Calculations on N on O's site in CuTa3O8 (C2/c) with the study of a defect (r²SCAN, against HSE06's band edges, with one trapped carrier's self-interaction removed) yield a ΔH$_f$ of the defect at E$_F$ = E$_{VBM}$ + E$_g$/2 in its most favorable growth limit of 2.54 eV. Calculations on Cd$_2$Br$_3$ (P$\bar{3}$m1) with DD-r²SCANH with spin-orbit coupling yield a computed bandgap of 3.41 eV. With r2SCAN meta-GGA, we obtain for Os$_4$B$_5$ (P$\bar{6}$m2) a computed bandgap of 0.00 eV. With r2SCAN meta-GGA, we obtain for LiBaAl$_4$O$_6$N (P6$_3$mc) an ionisation energy of a hydrogen-like donor of 75.09 meV, an effective Bohr radius of a hydrogenic donor of 7.8 Å and a static dielectric constant for point-charge screening of 13.1. With our DFT code (r²SCAN), we obtain for beryllium-doped GaAs with a dopant concentration of 10^18.5 cm⁻³, grown at 875 °C and anion share 1 a log10 of the free hole concentration p in cm⁻³ of 18.49, a base-10 logarithm of the equilibrium solubility in cm⁻³ of 20.14 and a thermodynamic supersaturation of -0.763 eV. With DD-r²SCANH with spin-orbit coupling, we obtain for 2H-MoS$_2$ a DD-r2SCANH minimum direct gap minus fundamental gap of 0.62 eV. Calculations on Se in Al48N48 at −1% strain with VASP (PBEsol, Makov-Payne) yield a (+/−) CTL depth of 0.00101 eV, a defect correlation energy U of 0.390 eV and a vertical (optical) ionisation energy of 0.662 eV. Calculations on Ba$_2$Ca$_2$GeSbF (I4mm) with r2SCAN meta-GGA yield a ΔE$_f$ of -1.69 eV/atom.